Calculated properties

The Ti–Y complex (Ti(Hf)–Y(Hf)) in ferroelectric orthorhombic hafnium(IV) oxide (charge 0, spin 1/2, about C1 symmetry, nucleus: Y with 7 O at 2.14 to 2.55 Å, part of the defect, 4.67 Å from the atom with the most spin) was studied in r2SCAN on HSE06 geometries (remark: hardly checked against measurements for such a metal; a lower, rearranged state exists; the electron may be partly the host's own; the isotropic part lacks core polarization), where its ⁸⁹Y Fermi contact coupling a_iso equals -1.35 MHz and its ⁸⁹Y dipolar hyperfine coupling constant T (A∥ = A_iso + 2T) equals -1.15 MHz.
The Be–Sn complex (Be(Ga)–Sn(Ga)) in GaAs (gallium monoarsenide) (charge 0, atom: As with 1 Be at 2.30 Å, 2 Ga at 2.46 Å and 1 Sn at 2.60 Å, 2.3 Å from the defect) was studied in PBEsol ΔSCF on r2SCAN geometries (remark: such values missed their lab check; one k-point can split like atoms by about 0.3 eV), where its As 3d core-level binding energy shift from the defect-free crystal equals 0.06 eV.
Within HISS, an O vacancy holding one H in amorphous In-Hf oxide (In:Hf = 5:1) (10 sampled electron trap sites, EF at the CBM) (remark: a learned potential made the glass; not checked against measurements) is found to have a fraction of sites where charge state +1 has the lowest formation energy of 90 % and a fraction of sites where charge state -1 has the lowest formation energy of 10 %.
An O atom (bonded to 2 Ga and 2 Zn; 3.21 Å from the defect) at interstitial H (charge -1; as H on metal; nearest metals Zn at 1.6 Å, Zn at 1.7 Å, Zn at 2.5 Å, Zn at 3.0 Å and Ga at 3.0 Å) in a-Ga-Zn-O (cation ratio Ga:Zn = 1:5) was studied in DFT (r2SCAN) (remark: such values missed their lab check; a learned potential made the glass; usually not the lowest form at this charge; includes a lasting rearrangement of the glass), where its C_Q (e²qQ/h) of ¹⁷O equals 3.09 MHz and its η (EFG) equals 0.57.
An O atom (bonded to 1 Ga and 2 Zn; 3.92 Å from the defect) at an O vacancy (charge +2; the missing O was bonded to 3 Ga; nearest metals Ga at 2.0 Å, Ga at 2.2 Å, Ga at 2.2 Å, Ga at 3.1 Å and Ga at 3.6 Å) in amorphous Ga-Zn oxide (Ga:Zn = 5:1) was studied in DFT (r2SCAN) (remark: not checked against measurements; a learned potential made the glass; without the cell's charged background, about 0.2 eV higher per unit of positive charge; with the core hole its sign may differ), where its initial-state O 1s core-level shift (CLS) from the mean O binding energy in the defect-free film equals -0.21 eV and its ΔEB(O 1s, initial state) with respect to the same site in the defect-free cell equals 0.15 eV.
Cleavage along a (001) plane doped with Zr at Mo sites in MoSi₂ (moly disilicide) (#139) (C11b-type structure, Zr coverage 2.44 nm⁻² (1 per 4 in-plane primitive cells), neutral supercell, cut across a 1.33 Å interplanar gap, both faces Si-terminated) was studied in DFT (r2SCAN) (remark: not checked against measurements), where its E_seg per Zr atom (bulk → relaxed cleavage surface, negative values weaken cohesion) equals -1.80 eV, its relative change in relaxed work of separation with respect to the pure crystal equals -14.3 % and its relaxed W_sep (total for the two surfaces) equals 4.22 J/m^2.
Within transition-state theory on HSE06-D3(BJ)//r2SCAN+rVV10, the reaction O-H* + WF6 → O-WF5* + HF (first ligand exchange) on hydroxylated α-Al₂O₃(0001) with 5.1 terminal and 5.1 bridging OH per nm² (cell area 1.37 nm²) (remark: r2SCAN+rVV10 missed its lab check on barriers; a lower path may exist) is found to have a log10 k for the surface reaction of the adsorbed reactant (k in s⁻¹, 300 °C) of 6.6 and a log10 k for the surface reaction of the adsorbed reactant (k in s⁻¹, 400 °C) of 7.6.
Within HISS, V_Ga near the interface of Al₂O₃ on Ga-terminated GaAs(001) (0.8 Å deep in GaAs, measured from interface 1 (upper cation-terminated (001) face of GaAs against Al₂O₃), 2 As + 2 O neighbours) (remark: one site in one model; includes a wider rearrangement of the stack; not converged with the cell's size; the same calculation in HSE06 missed its lab check) is found to have an energy of the +1/-1 transition level relative to the valence-band edge of GaAs of 0.32 eV.
Within HSE06 on r2SCAN geometries, cubic BN (F-43m) with Sn on 3.12% of the B sites (2.7×10²¹ cm⁻³) (periodic array of neutral dopants, at the undoped r2SCAN lattice, no spin-orbit coupling) (remark: not checked against measurements) is found to have a Fermi level relative to the conduction band minimum of 0.736 eV.
Within DD-PBE0 on HSE06 geometries, the N–P complex (N(O)–P(Si)) in hafnon (hafnium(IV) silicate) (charge -1, spin 1/2, about C1 symmetry, nucleus: O with 1 Si at 1.61 Å and 2 Hf at 2.18 to 2.19 Å, 2.19 Å from the atom with the most spin, the higher in isotropic coupling's size of 2 such) (remark: this charge is never the stable one) is found to have an isotropic ¹⁷O hyperfine constant A_iso of 7.60 MHz, an anisotropic ¹⁷O hyperfine coupling constant b (A∥ = a + 2b) of -1.71 MHz and an integrated spin magnetization in the atom's Voronoi volume of 0.046 electrons.
Within DFT (PBEsol), As segregated at the Σ3 (111)[11̄0] symmetric tilt grain boundary in fcc Cu (areal solute density 1/0.66 nm⁻²) (remark: the same calculation in r2SCAN missed its lab check) is found to have an impurity segregation energy from substitutional solution in bulk copper, energetically most favourable site (negative if bound) of -0.02 eV.
A surface Al atom (bonded to 6 Al, and to N of the adsorbate; 1.3 Å below the adsorbate-free surface's top heavy atom; one of 2 alike) beside reacted NF3 (split into N (on Al) and 3 × F (on Al)) on clean Al(111) surface (areal coverage of 0.91 per square nanometer) was studied in RPBE ΔSCF on r2SCAN+rVV10 geometries (remark: its lab check passed, but had no case like this; other products may be lower), where its Al 2p3/2 core-level binding energy (CLBE, Fermi-level reference, aligned to one measured peak) equals 72.90 eV and its Al 2p3/2 core-level shift with respect to the substrate line equals 0.26 eV.
A neutral Mg atom on Ga's site in clean GaAs(111)A-2×2 (1.66 nm² cell) was studied in HSE06-D3(BJ)//r2SCAN+rVV10 (remark: r2SCAN+rVV10 missed its lab check; a carrier lies partly on the slab's underside; its electronic state is in doubt), where its surface-layer segregation energy relative to the fifth atomic layer (negative if favorable) equals -0.36 eV and its E_seg (atomic layer 5 → 3, negative if favorable) equals -0.19 eV.
Within LAK with a full core hole on r2SCAN geometries, an O atom (neighbours Ga at 1.86 Å (which has 4 O), Zn at 2.05 Å (4 O), In at 2.18 Å (6 O), In at 2.36 Å (6 O); 2.58 Å from the defect) at an O vacancy (charge 0; the missing O was bonded to 1 In, 2 Ga and 1 Zn; nearest metals In at 1.2 Å, Ga at 1.7 Å, Ga at 2.3 Å, Zn at 2.6 Å and In at 3.6 Å) in a-InGaZnO₄ obtained at a quenching rate of 270 K ps⁻¹ (remark: such values missed their lab check; a learned potential made the glass) is found to have a ΔE_onset (O K-edge XAS, relative to the same atom without the defect) of -0.13 eV and an O K-edge NEXAFS centroid shift referenced to the same atom without the defect of -0.23 eV.
the elementary step NH₂(ads) + O(ads) → NH(ads) + OH(ads) on the Si-terminated (110) surface of Mo₅Si₃ was studied in harmonic transition-state theory on optB88-vdW//rev-vdW-DF2 (remark: the same calculation in rev-vdW-DF2 missed its lab check on barriers), where its log10(kf/s⁻¹) at 200 °C, per site at unit coverages equals -6.1, its log10(kf/s⁻¹) at 300 °C, per site at unit coverages equals -2.8, its log10(kf/s⁻¹) at 400 °C, per site at unit coverages equals -0.4 and its log10 of the site-normalized backward rate constant in s⁻¹ at unit coverages, 300 °C equals 1.6.
Within RPBE//rev-vdW-DF2, an adlayer of EtCp on Al/Ru-terminated RuAl(110) (supercell area of 1.77 nm²) (remark: not checked against measurements; a forced packing, past saturation) is found to have an integral formation energy per adsorbate at 4.5 nm⁻², CH₄(g)/H₂(g) references of 9.02 eV.
the gas-phase dissociative electron attachment e⁻ + SbCl2(NiPr2) → SbCl(NiPr2) + Cl⁻ was studied in ωB97M-V//ωB97X-D3(BJ) (remark: not checked against measurements), where its 0 K thermochemical threshold energy equals -0.07 eV.
Ge at the Y position in cubic yttrium sesquioxide (on Y bonded to 6 O at 2.28 Å on average, magnetization 1 μB per cell at charge -2 and 0 μB per cell at charge -3) was studied in hybrid DFT (HSE06), where its generalized coordinate change ΔQ, charge states -2/-3 equals 2.13 amu^½ Å and its peak atomic displacement for the -2/-3 charge-state pair equals 0.12 Å.
An O atom (bonded to 4 In; 3.01 Å from the defect) at an O vacancy (charge 0; the missing O was bonded to 4 In; nearest metals In at 1.8 Å, In at 1.9 Å, In at 2.2 Å, In at 2.9 Å and In at 3.5 Å) in amorphous form of In₂O₃ was studied in HSE06 on r2SCAN geometries (remark: such values missed their lab check; a learned potential made the glass; it may ionize in a larger cell), where its C_Q (e²qQ/h) of ¹⁷O equals 2.20 MHz.
Within HSE06 on r2SCAN geometries, an O atom (bonded to 1 In and 3 Zn at 1.91 to 2.12 Å) (the higher in coupling of 2 such) in a-In-Zn-O (cation ratio In:Zn = 1:2) (pristine, quenched model 7) (remark: such values missed their lab check; a learned potential made the glass) is found to have a C_Q (e²qQ/h) of ¹⁷O of 3.13 MHz.
Within ωB97M-V/SMD//B3LYP-D4, the H₂O₂-induced oxidation in water of the Cd–Te linkage in a Cd(OH)(H₂O)₂–TeH cluster representing CdTe (3 additional explicit water molecules, 1 M etchant, stepwise oxidation) (remark: this method missed its lab check; B3LYP-D4 and ωB97M-V disagree, so the saddle may be misplaced; probably too high, as this functional overestimates saddles with a long O-O bond; the metal has fewer neighbors than in many solids, so may react far more easily than its film; the metal may hold too few waters; ωB97M-V's barriers on metals are below measured ones) is found to have an effective activation Gibbs energy at 25 °C (maximum rise above the lowest preceding minimum, reactants and off-path minima included) of 100.9 kJ mol⁻¹ and a common logarithm of the transition-state theory (TST) rate per bond per second in 1 molar etchant at 25 °C of -4.9.
O_C at a 90° C-core Shockley partial on the (0001) basal plane of SiC (carborundum) (#186) (4H polytype, Burgers vector 1/3⟨1-100⟩, line along ⟨11-20⟩, glide plane (0001), core structure: glide set, with the single-period reconstruction, one defect per 12.3 Å of line) was studied in dielectric-dependent r2SCAN hybrid on r2SCAN geometries (remark: the same calculation in r2SCAN missed its lab check in Si; the clean core has a lower form, which was corrected for), where its binding energy to the dislocation (positive = attractive) for a mid-gap Fermi level, charge state 0 at the core and +2 in the bulk equals 3.33 eV.
Within DFT (r2SCAN), an O atom (bonded to 2 In and 2 Zn; 3.27 Å from the defect) at an O vacancy holding one H (charge -1; as H on metal; the missing O was bonded to 1 In and 2 Zn; nearest metals Zn at 1.9 Å, Zn at 2.0 Å, In at 2.4 Å, In at 2.7 Å and Zn at 2.8 Å) in amorphous In-Ga-Zn oxide (In:Ga:Zn = 5:1:6) (remark: not checked against measurements; a learned potential made the glass; metals trap two of the electrons, and in HSE06 such forms are almost never as stable as charge +1; without the cell's charged background, about 0.2 eV higher per unit of positive charge; with the core hole its sign may differ) is found to have an initial-state O 1s core-level shift (CLS) from the mean O binding energy in the defect-free film of -0.11 eV and a ΔEB(O 1s, initial state) with respect to the same site in the defect-free cell of -0.15 eV.
Within r2SCAN+rVV10, the band of the C-H stretch of CH3 bonded to N (the lower in wavenumber of 2 such; one mode per cell) at the reacting site after the step SiMe3(NMe2) → SiMe3* + NMe2* on bare InP(110) surface with no adsorbates (1.5 nm² surface cell) (remark: not checked against measurements; the product may have lower forms) is found to have an infrared intensity per cell for polarization perpendicular to the surface of 17 km/mol.